Calculated properties

| crystal | space group | method | result |
|---|---|---|---|
| La8As3TeSe4 | R-3m | r2SCAN+rVV10 | shear modulus μ 39.4 GPa; elastic modulus 99.7 GPa; Poisson ratio 0.27; mass density 6.29 g/cm^3; bulk modulus B 71.2 GPa; A^U 1.8 |
| Y9AlGe3S21 | R3 | r2SCAN meta-GGA | energy above hull (E_hull) 0.0 meV atom⁻¹; crystal binding energy relative to isolated atoms 5.16 eV per atom; mass density 3.92 g/cm^3 |
| Sr2Pt4Si2As | I-4m2 | r2SCAN meta-GGA | average QTAIM atomic volume of Sr 16.8 Å³; average QTAIM atomic volume of Pt 25.2 Å³; average QTAIM atomic volume of Si 12.6 Å³; average QTAIM atomic volume of As 19.2 Å³ |
| La3Mg2Pd4 | C2/m | r2SCAN meta-GGA | bare conduction-electron plasma energy Ep 2.94 eV; smallest principal Drude plasma energy ħω_p 2.39 eV; lowest-energy plasmon 9.51 eV; plasmonic quality factor −ε1/ε2 at 633 nm 0.41; αs (opaque sample) 41 %; luminous transmittance of a 10 nm thick film 40 % |
| Y5Ga2 | C2/c | r2SCAN meta-GGA | compression modulus 54 GPa |
| Hf3Fe2In | P4/mmm | r2SCAN with spin–orbit coupling | orbital moment μL of Fe for spins parallel to the c axis 0.049 μ_B; local orbital moment on Fe for spin quantisation along the a axis 0.038 μ_B |
| ordered Sr0.5Ca0.5Y | P4mm | r2SCAN meta-GGA | volume-normalised absorption cross-section of a small spherical particle in water over 400–700 nm 38 μm²/μm³; volume-normalised absorption cross-section of a small spherical particle in water over 700–1350 nm 6.1 μm²/μm³ |
| HfPt9Ga2 | P4/mmm | r2SCAN meta-GGA | R at λ = 450 nm 64 %; R at λ = 550 nm 61 %; R at λ = 633 nm 57 %; R at λ = 650 nm 57 % |
| Cr2Pd9Ag | P4/mmm | r2SCAN meta-GGA | relative change in magnetic moment per unit volumetric strain, (dM/M)/(dV/V) 0.58; bulk modulus B 165 GPa |
| Co6RhIr | P-6m2 | r2SCAN meta-GGA | saturation magnetisation μ_0M_s 1.61 T; spin polarization of the density of states at the Fermi level -64 % |
| PbScInBr6 | P312 | r2SCAN+rVV10 | elastic stiffness constant C11 32.0 GPa; elastic stiffness constant C12 24.7 GPa; elastic stiffness constant C13 13.5 GPa; elastic stiffness constant C33 18.7 GPa; elastic stiffness constant C44 7.0 GPa; elastic stiffness constant C15 -3.2 GPa |
| KCrV2O7 | P2/c | r2SCAN+U | K-site Vzz -1.27 ×10²¹ V/m²; EFG asymmetry (K) 0.80; abs(CQ) for K 1.85 MHz; max. NQR freq. (K) 1.02 MHz; Cr-site Vzz 2.54 ×10²¹ V/m²; EFG asymmetry (Cr) 0.91 |